Calculated properties

WC gives CuV2 (Fmmm) ((001) plane strained biaxially by +2.4%, remaining dimensions unchanged) a mean Fermi velocity ⟨vF⟩ of 3.190 10⁵ m/s, an E(ε) − E(0) of 17.33 meV per atom and a half-trace of the in-plane stress tensor (compression negative) of 8.520 GPa.
DFT-r2SCAN predicts that IrLa2Ba (R-3m) (remark: doubtful) has a mean Fermi velocity ⟨vF⟩ of 3.103 10⁵ m/s.
DFT (LDA) predicts that AgSbTe2 (Cmmm) (remark: doubtful) has a mean Fermi velocity ⟨vF⟩ of 8.014 10⁵ m/s.
r²SCAN+D3(BJ) predicts that 3R-NbS2 (R3m) has a mean Fermi velocity ⟨vF⟩ of 2.197 10⁵ m/s.
DFT-HSE06 predicts that ZrPo (P63/mmc) (+1.5% uniaxial strain along [1-100], other dimensions held) (remark: doubtful) has a mean Fermi velocity ⟨vF⟩ of 4.108 10⁵ m/s.
DFT-PBEsol gives PtCu3 (Pm-3m) (+2% biaxial strain in the (110) plane) (remark: doubtful) a mean Fermi velocity ⟨vF⟩ of 5.109 10⁵ m/s.
DFT-PBEsol predicts that In2CuSb (Amm2) has a mean Fermi velocity ⟨vF⟩ of 7.040 10⁵ m/s.
WC gives Ga2ZnTa (P4/mmm) (remark: doubtful) a mean Fermi velocity ⟨vF⟩ of 6.101 10⁵ m/s.
DFT (LDA) gives Hg3Ag (Pmm2) (on the lattice of Au3Ag) (remark: doubtful) a mean Fermi velocity ⟨vF⟩ of 12.64 10⁵ m/s.
DFT-HSE06 gives Pt2NbIn (P4/mmm) (remark: doubtful) a mean Fermi velocity ⟨vF⟩ of 5.956 10⁵ m/s.
vdW-DF3-opt1 predicts that Pt3Nb (I4/mmm) (-1.2% (001) biaxial strain) has a mean Fermi velocity ⟨vF⟩ of 4.766 10⁵ m/s.
OFR2 gives B2 AlIr (Pm-3m) (-0.75% [001] uniaxial strain) (remark: doubtful) a mean Fermi velocity ⟨vF⟩ of 4.046 10⁵ m/s.
DFT-PBEsol predicts that PdHf (P4/nmm) (+1.5% (110) biaxial strain) (remark: doubtful) has a mean Fermi velocity ⟨vF⟩ of 2.593 10⁵ m/s.
DFT-r2SCAN gives Ni2AuZn (I4/mmm) (-2.25% biaxial strain in the (001) plane, other dimensions held) a mean Fermi velocity ⟨vF⟩ of 3.344 10⁵ m/s and a half-trace of the in-plane stress tensor (compression negative) of -9.304 GPa.
DFT-r2SCAN gives AuCoBa2 (R3m) (in the unit cell of Ba2IrAu) (remark: doubtful) a mean Fermi velocity ⟨vF⟩ of 1.741 10⁵ m/s.
DFT (LDA) predicts that InAgTe2 (P3m1) has a mean Fermi velocity ⟨vF⟩ of 2.855 10⁵ m/s.